Computed values

O2PdRb2 (Immm, No. 71)
functional: GGA-PBE
formation energy: -0.94 eV atom⁻¹

FeNiO6Sr2 (Fm-3m, No. 225)
functional: HSE
bandgap calculated with the HSE06 hybrid functional: 0.00 eV

full-Heusler HfMnRh2
functional: r²SCAN
volume per atom: 15.6 Å³/atom

sodium ferrite (NaFeO2) (C2, No. 5), transition: Néel
functional: r2SCAN+U fit to orders, mean field
mean-field Néel temperature T_N from energy mapping: 1204 K

NiPd (P4/nmm)
functional: r²SCAN
max. atomic moment: 0.96 μB
μ0M: 0.50 T
unsigned degree of spin polarisation at EF: 64 %
energy of the lowest non-ferromagnetic order relative to the ferromagnetic state: 18 meV per magnetic atom

GdInPd (P-62m, No. 189)
functional: GGA-PBE
formation energy: -0.81 eV atom⁻¹

cuprous chromite (CuCrO2) (R-3m, No. 166)
functional: GGA-PBE
net spin moment: 0.00 μ_B/atom

CaMnO4Sr (I4mm, No. 107)
functional: r2SCAN+U
formation energy: -2.75 eV atom⁻¹

Ag2As2CaSr (P-3m1, No. 164)
functional: HSE
formation energy: -0.86 eV atom⁻¹

silver phosphate (Ag3PO4) (Ccc2, No. 37)
functional: HSE
calculated energy band gap: 1.85 eV

Bi2Br2MoO5 (Amm2, No. 38)
functional: optB86b-vdW
volume per atom: 20.0 Å³/atom

Ni2OsTa3W2 (Pmma, No. 51)
functional: GGA-PBE
net spin moment: 0.00 μ_B/atom